First-principles data

rev-vdW-DF2 gives the reaction Rh(EtCp)(CO)* → Rh(EtCp)* + CO* on Rh(111) a d(Rh–C) at the transition state for the bond being cleaved of 2.71 Å, a ν‡ (magnitude of the imaginary frequency, fixed slab) of 51 1/cm, a q_ads(TS), net Bader charge of 0.15 e and a ZPE(TS) − ZPE(reactant state) of -0.01 eV.